## a C dangling bond (backed by three Si) near the interface of SiO2 on 4H-SiC(11-20), 0.8 Å into the 4H-SiC from interface 2, total charge 0, reaction: C• + H2 → C-H + H
r²SCAN results
remark: one path at one site in one model; the same calculation in HSE06 missed its lab check
initial-state energy relative to the isolated neutral dangling bond and gas-phase H2: 0.05 eV
relative energy of the transition state (zero: separated neutral dangling bond and H2 gas molecule): 0.95 eV
final-state energy on the reaction path, measured from the unreacted neutral dangling bond and isolated H2: 0.37 eV
ΔE_rxn (separated reactants → separated products): 0.41 eV

## Si dangling bond back-bonded to three O atoms near the Si(001)/SiO2 interface, model 3, 3.6 Å into the amorphous SiO2 from interface 2, total charge 0, reaction: Si• + H2 → Si-H + H
r2SCAN+rVV10 results
remark: one path at one site in one model; the same calculation in HSE06 missed its lab check
initial-state energy relative to the isolated neutral dangling bond and gas-phase H2: -0.10 eV
relative energy of the transition state (zero: separated neutral dangling bond and H2 gas molecule): 0.37 eV
final-state energy on the reaction path, measured from the unreacted neutral dangling bond and isolated H2: 0.29 eV
ΔE_rxn (separated reactants → separated products): 0.42 eV

## dangling bond of N3≡Si• type near the Si3N4 interface with both polar faces of Al0.25Ga0.75N, 5.1 Å into the amorphous Si3N4 from interface 2, the N face, (000-1), of Al0.25Ga0.75N against Si3N4, total charge 0, reaction: Si• + H2 → Si-H + H
HISS results
remark: one path at one site in one model; not checked against measurements
initial-state energy relative to the isolated neutral dangling bond and gas-phase H2: 0.36 eV
relative energy of the transition state (zero: separated neutral dangling bond and H2 gas molecule): 0.81 eV
final-state energy on the reaction path, measured from the unreacted neutral dangling bond and isolated H2: 0.60 eV
ΔE_rxn (separated reactants → separated products): 0.43 eV

## two-Si-backed N dangling-bond trap near Si3N4 on polar-face GaN, 4.8 Å into the amorphous Si3N4 from interface 2, the N face, (000-1), of GaN against Si3N4, total charge 0, reaction: N• + H2 → N-H + H
r²SCAN results
remark: one path at one site in one model; not checked against measurements
initial-state energy relative to the isolated neutral dangling bond and gas-phase H2: 0.42 eV
relative energy of the transition state (zero: separated neutral dangling bond and H2 gas molecule): 0.48 eV
final-state energy on the reaction path, measured from the unreacted neutral dangling bond and isolated H2: 0.02 eV
ΔE_rxn (separated reactants → separated products): 0.02 eV

## near-interface trivalent silicon (two Si back bonds, one O back bond), HfSiO4 on Si(001), 0.6 Å into the Si from interface 2, the lower (001) face of Si against HfSiO4, total charge 0, reaction: Si• + H2 → Si-H + H
LC-ωPBE results
remark: one path at one site in one model; the released atom ends up bonded, not free; the same calculation in HSE06 missed its lab check
initial-state energy relative to the isolated neutral dangling bond and gas-phase H2: 0.15 eV
relative energy of the transition state (zero: separated neutral dangling bond and H2 gas molecule): 1.22 eV
final-state energy on the reaction path, measured from the unreacted neutral dangling bond and isolated H2: -0.43 eV
ΔE_rxn (separated reactants → separated products): 0.92 eV